Computed values

Crystal, Space group, System, Functional, Remark, Result
C₄H₁₂CaO₁₀, P1̄, hole carriers, r²SCAN + spin-orbit coupling, "The holes are so heavy that they may hop rather than move in bands, which the calculation assumes", Seebeck coefficient at 300 K (doping 1e+21 per cm³) 110 μV/K
CaBi₂O₅, Cmcm, electron transport, r²SCAN + spin-orbit coupling, "The undoped crystal's own electrons and holes change the coefficient by 10 μV/K or more up to 10²¹ per cm³ at 300 K, up to 10²¹ at 600 K and up to 10²¹ at 900 K, and the second set's often at heavier doping and lower temperature too. Those values hang on the overlap, and on giving electrons and holes the same relaxation time. r2SCAN can close a real gap. HSE06 gives these bands no gap", Seebeck coefficient at 300 K (doping 1e+20 per cm³) -2 μV/K
calcium dodecahydro-closo-dodecaborate (CaB₁₂H₁₂), C2/c, hole carriers, HSE06 + spin-orbit coupling, "The holes are so heavy that they may hop rather than move in bands, which the calculation assumes", Seebeck coefficient at 300 K (doping 1e+18 per cm³) 750 μV/K; Seebeck coefficient at 300 K (doping 1e+19 per cm³) 552 μV/K; Seebeck coefficient at 300 K (doping 1e+20 per cm³) 354 μV/K; Seebeck coefficient at 300 K (doping 1e+21 per cm³) 161 μV/K
LaPdSb, P6₃/mmc, hole carriers, r²SCAN + spin-orbit coupling, "The undoped crystal's own electrons and holes change the coefficient by 10 μV/K or more up to 10²⁰ per cm³ at 300 K, up to 10²⁰ at 600 K and up to 10²⁰ at 900 K, and the second set's often at heavier doping and lower temperature too. Those values, of which some even have their sign reversed, hang on the overlap, and on giving electrons and holes the same relaxation time", Seebeck coefficient at 300 K (doping 1e+20 per cm³) 3 μV/K; Seebeck coefficient at 300 K (doping 1e+21 per cm³) 14 μV/K
naldrettite (Pd₂Sb), -, electron transport, HSE06 + spin-orbit coupling, -, Seebeck coefficient at 300 K (doping 1e+18 per cm³) -3 μV/K; Seebeck coefficient at 300 K (doping 1e+19 per cm³) -3 μV/K; Seebeck coefficient at 300 K (doping 1e+20 per cm³) -3 μV/K; Seebeck coefficient at 300 K (doping 1e+21 per cm³) 1 μV/K
Bi₃InTe₆, R3m, electron transport, r²SCAN + spin-orbit coupling, "The undoped crystal's own electrons and holes change the coefficient by 10 μV/K or more up to 10¹⁹ per cm³ at 300 K, up to 10¹⁹ at 600 K and up to 10²⁰ at 900 K, and the second set's often at heavier doping and lower temperature too. Those values hang on the gap, and on giving electrons and holes the same relaxation time. r2SCAN usually makes a gap too narrow. HSE06 gives these bands a gap of 0.03 eV", Seebeck coefficient at 300 K (doping 1e+21 per cm³) -33 μV/K
copper palladium nitride (PdCu₃N), Pm3̄m, hole carriers, HSE06 + spin-orbit coupling, -, Seebeck coefficient at 300 K (doping 1e+18 per cm³) 32 μV/K; Seebeck coefficient at 300 K (doping 1e+19 per cm³) 37 μV/K; Seebeck coefficient at 300 K (doping 1e+20 per cm³) 56 μV/K; Seebeck coefficient at 300 K (doping 1e+21 per cm³) 17 μV/K
La₃Si₃Cl₂, C2/m, hole carriers, HSE06 + spin-orbit coupling, -, Seebeck coefficient at 300 K (doping 1e+18 per cm³) -2 μV/K; Seebeck coefficient at 300 K (doping 1e+19 per cm³) -2 μV/K; Seebeck coefficient at 300 K (doping 1e+20 per cm³) -2 μV/K; Seebeck coefficient at 300 K (doping 1e+21 per cm³) -10 μV/K
La₅O₂NS₄, C2/m, hole carriers, HSE06 + spin-orbit coupling, -, Seebeck coefficient at 300 K (doping 1e+21 per cm³) 7 μV/K
hafnium silicon selenide (HfSiSe), P4/nmm, electron transport, r²SCAN + spin-orbit coupling, "The undoped crystal's own electrons and holes change the coefficient by 10 μV/K or more up to 10²¹ per cm³ at 300 K, up to 10²¹ at 600 K and up to 10²¹ at 900 K, and the second set's often at heavier doping and lower temperature too. Those values hang on the overlap, and on giving electrons and holes the same relaxation time. r2SCAN can close a real gap. HSE06 gives these bands no gap", Seebeck coefficient at 300 K (doping 1e+21 per cm³) 0 μV/K
Sr₃In₄Pb, Cmcm, electron transport, r²SCAN + spin-orbit coupling, "The undoped crystal's own electrons and holes change the coefficient by 10 μV/K or more up to 10²¹ per cm³ at 300 K, up to 10²¹ at 600 K and up to 10²¹ at 900 K, and the second set's often at heavier doping and lower temperature too. Those values, of which some even have their sign reversed, hang on the overlap, and on giving electrons and holes the same relaxation time. r2SCAN can close a real gap. HSE06 gives these bands no gap", Seebeck coefficient at 300 K (doping 1e+18 per cm³) 1 μV/K; Seebeck coefficient at 300 K (doping 1e+19 per cm³) 1 μV/K
bismuth selenide (Bi₂Se₃), P2₁/m, electron transport, HSE06 + spin-orbit coupling, -, Seebeck coefficient at 300 K (doping 1e+21 per cm³) -7 μV/K
BaSr2Te3, P-3m1, holes, r²SCAN + spin-orbit coupling, -, Seebeck coefficient at 300 K (doping 1e+21 per cm³) 25 μV/K
Bi2Ge3Te6, R3m, holes, r²SCAN + spin-orbit coupling, "The undoped crystal's own electrons and holes change the coefficient by 10 μV/K or more up to 10²⁰ per cm³ at 300 K, up to 10²⁰ at 600 K and up to 10²⁰ at 900 K, and the second set's often at heavier doping and lower temperature too. Those values, of which some even have their sign reversed, hang on the overlap, and on giving electrons and holes the same relaxation time. r2SCAN can close a real gap. HSE06 gives these bands no gap", Seebeck coefficient at 300 K (doping 1e+18 per cm³) -8 μV/K; Seebeck coefficient at 300 K (doping 1e+19 per cm³) 0 μV/K; Seebeck coefficient at 300 K (doping 1e+21 per cm³) 9 μV/K
BaAl₂Te₄, P4/nbm, hole carriers, HSE06 + spin-orbit coupling, -, Seebeck coefficient at 300 K (doping 1e+21 per cm³) 45 μV/K
YZnGe, P6₃/mmc, hole carriers, HSE06 + spin-orbit coupling, -, Seebeck coefficient at 300 K (doping 1e+18 per cm³) -8 μV/K; Seebeck coefficient at 300 K (doping 1e+19 per cm³) -8 μV/K; Seebeck coefficient at 300 K (doping 1e+20 per cm³) -8 μV/K; Seebeck coefficient at 300 K (doping 1e+21 per cm³) -6 μV/K